Simulation summary

According to r2SCAN, a Fe-on-Al substitution in Al3InP4 in P-43m, cubic (atomically ordered alloy) has a N_unpaired (q = +1) of 4, a N_unpaired (q = 0) of 5, a N_unpaired (q = -1) of 4, a μ_Fe in the PAW sphere at defect charge state q = +1 of 3.26 μB, a μ_Fe in the PAW sphere at defect charge state q = 0 of 3.62 μB and a μ_Fe in the PAW sphere at defect charge state q = -1 of 3.25 μB.